Simulation summary

DFT-r2SCAN run on RhSi in Pnma, interstitial Cl, most stable site, Cl takes a site of Si and pushes that atom out, Cl next to 4 Rh and 3 Si, host Si displaced off the lattice sites finished: shortest Cl-Rh distance = 2.21 Å, shortest Cl-Si distance = 2.26 Å, distance of Cl from the nearest ideal Si site (a vacated one) = 0.55 Å